We ran r²SCAN on nitrogen at the coincidence interface of rhodium (111) with silicon-terminated 3C-SiC(111) (one solute atom per 0.75 nm², matched at 4:3 surface cells, rotated by 30°, SiC strained by 0.7% and 0.7%) (remark: this method missed its lab check; an idealized interface, with no sites tried inside the SiC; the conductor would break within itself first) and found that its Rice-Wang change in the work of separation per solute atom (negative if embrittling) (solute on the Rh fracture surface) is -1.16 eV and its change in the work of separation per area (solute on the Rh fracture surface) is -0.25 J/m². We ran r2SCAN-D4//ωB97X-D3(BJ) on the gas-phase dissociative ionization e⁻ + AlMe2(CH2Ph) → AlMe2⁺ + CH2Ph + 2 e⁻ (remark: not checked against measurements) and found that its thermochemical threshold energy at 0 K is 9.02 eV. When an O atom (bonded to 2 In, 1 Ga and 1 Zn at 1.99 to 2.26 Å) in amorphous 3:2:1 indium-gallium-zinc oxide (defect-free, quenched sample 1) is calculated with LAK on r2SCAN geometries (remark: such values missed their lab check; a learned potential made the glass), the quadrupole coupling C_Q of ¹⁷O is 2.00 MHz. When gaseous La(NH2)2 (name: diamidolanthanum) is calculated with ωB97M-V//ωB97X-D3(BJ), the La 6s share of the extra electron's orbital in the relaxed anion is 72 %, the La 5d share of the extra electron's orbital in the relaxed anion is 10 %, the share of the extra electron's orbital in the relaxed anion that lies outside the free atoms' occupied shells is 16 % and the root-mean-square radius of the extra electron's orbital in the relaxed anion is 3.2 Å.